Calculated properties

Compound  Case  Theory  Remark  Result
boron-doped R3m InGaZnO4 with a dopant concentration of 3.1×10²¹ cm⁻³ (25% of the zinc sites)  crystalline, Ga and Zn in distinct layers, ordered neutral dopants, lattice constants fixed at pristine r2SCAN values, dopant site symmetry m, SOC neglected  TASK on r2SCAN geometries  not checked against measurements; the host is distorted throughout the cell; another form is close in energy, and other methods may prefer it  number of conduction electrons per impurity atom 1
ZnO:Sc (P6₃mc) with [Sc] = 5.9×10²⁰ cm⁻³ (1.39% of Zn sites)  without spin-orbit coupling, periodic arrangement of neutral dopant atoms, undoped bulk r2SCAN cell dimensions  TASK on r2SCAN geometries  not checked against measurements  number of conduction electrons per impurity atom 1
H-substituted rutile GeO2 (P42/mnm) ([H] = 7.5×10²⁰ cm⁻³, 1.04% of O sites)  without spin-orbit coupling, periodic arrangement of neutral dopant atoms, undoped bulk r2SCAN cell dimensions  LAK on r2SCAN geometries  not checked against measurements  number of conduction electrons per impurity atom 1
heavily doped ZnTe (F-43m) with 3.12% substitution of Zn by Al ([Al] = 5.6×10²⁰ cm⁻³)  neutral dopants in a periodic supercell, lattice constants fixed at the undoped r2SCAN+rVV10 values, without SOC  TASK on r2SCAN geometries  not checked against measurements  number of conduction electrons per impurity atom 1
In_Mg-doped MgZnO2 (Pmc21) at 12.5% site fraction, 2.6×10²¹ In/cm³  ordered alloy, neutral dopants in a periodic supercell, undoped r2SCAN lattice parameters, without SOC  TASK on r2SCAN geometries  not checked against measurements  number of conduction electrons per impurity atom 1
BN in the cubic F-43m structure with 3.12% of the B atoms replaced by Si (2.7×10²¹ cm⁻³)  without spin-orbit coupling, periodic arrangement of neutral dopant atoms, undoped bulk r2SCAN cell dimensions  HSE06 on r2SCAN geometries  not checked against measurements  number of conduction electrons per impurity atom 1; theoretical energy gap of the pure host crystal 5.785 eV
S-substituted GaP (F-43m, P-site dopant fraction 6.25%, dopant concentration 1.5×10²¹ cm⁻³)  without spin-orbit coupling, periodic arrangement of neutral dopant atoms, undoped bulk r2SCAN cell dimensions  r²SCAN  not checked against measurements  number of conduction electrons per impurity atom 1
ZnO:Bi (P6₃mc) with [Bi] = 5.9×10²⁰ cm⁻³ (1.39% of Zn sites)  without spin-orbit coupling, periodic arrangement of neutral dopant atoms, undoped bulk r2SCAN cell dimensions  TASK on r2SCAN geometries  not checked against measurements; one dopant per cell can't show mixed charge states  number of conduction electrons per impurity atom 1
GaSb (F-43m) with Ge on 3.12% of the Ga sites (5.5×10²⁰ cm⁻³)  periodic array of neutral dopants, at the undoped r2SCAN+rVV10 lattice, no spin-orbit coupling  TASK on r2SCAN geometries  not checked against measurements  number of conduction electrons per impurity atom 1
Te-substituted AlSb (F-43m, Sb-site dopant fraction 6.25%, dopant concentration 1.1×10²¹ cm⁻³)  neutral dopants in a periodic supercell, lattice constants fixed at the undoped r2SCAN+rVV10 values, without SOC  r²SCAN  not checked against measurements  number of conduction electrons per impurity atom 1
Cl_S-doped cubic ZnS (F-43m) at 1.56% S-site occupancy (4.0×10^20 cm^-3)  without spin-orbit coupling, periodic arrangement of neutral dopant atoms, undoped bulk r2SCAN cell dimensions  TASK on r2SCAN geometries  not checked against measurements  number of conduction electrons per impurity atom 1
GaSb (F-43m) with Se on 3.12% of the Sb sites (5.5×10²⁰ cm⁻³)  periodic array of neutral dopants, at the undoped r2SCAN+rVV10 lattice, no spin-orbit coupling  TASK on r2SCAN geometries  not checked against measurements  number of conduction electrons per impurity atom 1
P-4m2 GaAlAs2 doped with 1.4×10²¹ cm⁻³ Te (6.25% of the As sites)  ordered alloy, neutral dopants in a periodic supercell, undoped r2SCAN lattice parameters, without SOC  LAK on r2SCAN geometries  not checked against measurements  number of conduction electrons per impurity atom 1
In2O3 (Ia-3) at a substitutional Se doping level of 1.9×10²¹/cm³ (6.25% of In positions)  uncharged dopants in a regular array, each next to 6 oxygen atoms, r2SCAN lattice as before doping, point symmetry 1 at the dopant, SOC ignored  HSE06 on r2SCAN geometries  not checked against measurements; another form is close in energy, and other methods may prefer it; one dopant per cell can't show mixed charge states  number of conduction electrons per impurity atom 1
crystalline InGaZnO4 (R3m) containing 4.9×10²⁰ cm⁻³ of substitutional Hf on 4% of the Zn positions  Ga and Zn on separate crystal planes, periodically arranged neutral dopants, cell fixed to the undoped r2SCAN one, spin-orbit interaction omitted  TASK on r2SCAN geometries  not checked against measurements  number of conduction electrons per impurity atom 2
α-Ga2O3 (R-3c) doped with Cl on 2.08% of the O sites (1.3×10²¹ cm⁻³)  without spin-orbit coupling, periodic arrangement of neutral dopant atoms, undoped bulk r2SCAN cell dimensions  LAK on r2SCAN geometries  not checked against measurements  number of conduction electrons per impurity atom 1
α-Ga2O3 in space group R-3c with F on 1.04% of its O sites, N(F) = 6.5×10²⁰ cm⁻³  without spin-orbit coupling, periodic arrangement of neutral dopant atoms, undoped bulk r2SCAN cell dimensions  TASK on r2SCAN geometries  not checked against measurements  number of conduction electrons per impurity atom 1
α-Ga2O3 (R-3c) with Sn on 1.56% of the Ga sites (6.5×10²⁰ cm⁻³)  periodic array of neutral dopants, at the undoped r2SCAN lattice, no spin-orbit coupling  LAK on r2SCAN geometries  not checked against measurements  number of conduction electrons per impurity atom 1
Si3Ge (P-4m2) with As on 0.521% of the Si sites (1.9×10²⁰ cm⁻³)  ordered alloy, periodic array of neutral dopants, site beside 2 Si and 2 Ge, at the undoped r2SCAN lattice, site symmetry mm2, no spin-orbit coupling  TASK on r2SCAN geometries  not checked against measurements; another form is close in energy, and other methods may prefer it  number of conduction electrons per impurity atom 1